At the PBEsol level, the O<sub>N</sub> defect (site 2 of 4) in trigonal C1 N4 Nb1 W4 in P3m1, #156 (site fraction 1/16) shows a substitution energy of -0.21 eV.
At the PBEsol level, the In<sub>Ge</sub> defect (6-fold site) in post-titanite CaGe<sub>2</sub>O<sub>5</sub> (site fraction 1/8) shows a net spin moment of the cell of 1 μB and a largest spin moment on one atom of 0.170 μB.
According to r2SCAN, a (101)-oriented surface of tetragonal Pd-Ag-Zn compound PdAg<sub>4</sub>Zn<sub>5</sub> in P4/mmm, #123 (film 9.1 angstroms in thickness) has a work function of 4.08 eV.
At the r2SCAN+D3(BJ) level, an ultrathin sheet of rhombohedral zinc indium sulfide (Zn<sub>2</sub>In<sub>2</sub>S<sub>5</sub>) in R3m, #160 (2-layer slab) shows a mean distance to the nearest neighbour of 2.382 Å, a height between the outermost atoms of 27.87 Å and a mean spacing of the layers of 15.29 Å.
At the r2SCAN level, a (100)-oriented surface of tetragonal silver copper antimonide (AgCuSb) in P4/nmm, #129 (film 12.5 angstroms in thickness) shows a work function of 4.71 eV.
According to HSE06, the (110) surface of Cd2ZnSSe2 in Cmc21 (18.6 Å film) has an ionization potential of 6.10 eV.
According to r2SCAN+D3(BJ)-ATM, Se substituting for Cl in CsMgTlCl6 in P312 (1 in 18) has a net spin moment of the cell of 1 μB and a largest spin moment on one atom of 0.678 μB.
According to HSE06, the (10-10) surface of ScTiNi in P-62m (14.5 Å film) (remark: doubtful: it includes the strain energy of another functional's geometry) has a surface energy of 2.16 J/m2.
At the PBEsol level, a (100)-oriented surface of orthorhombic Ga1 Mg1 N1 O1 in Pca2<sub>1</sub>, #29 (film 14.0 angstroms in thickness) shows an electron affinity of 3.43 eV.
According to vdW-DF-C09, monoclinic Ta-W-Mo compound Ta<sub>2</sub>W<sub>4</sub>Mo in Cm, #8 (remark: doubtful: it includes the strain energy of another functional's geometry) has a formation energy of -0.09 eV/atom.
At the r2SCAN level, the Al<sub>Si</sub> defect (site 5 of 5) in triclinic C6 Ge2 Si5 Sn3 in P1, #1 (site fraction 1/10) shows a lattice constant a of 3.369 Å, a lattice constant b of 6.099 Å, a lattice constant c of 11.97 Å, a mean distance from the doped site to its 4 nearest neighbours of 2.192 Å and a change in volume per atom of 0.396 %.
According to PBEsol, the neutral V<sub>Al</sub> defect (14-fold site) in tetragonal Al2 Co2 Cu2 Hf1 Ti1 in P-4m2, #115 (relative to the pure elements, supercell of 32 atoms) has a formation energy of 3.31 eV.